According to r2SCAN+rVV10, hexagonal ScTaN₂ [P6₃/mmc] has an E_form of -1.95 eV/atom.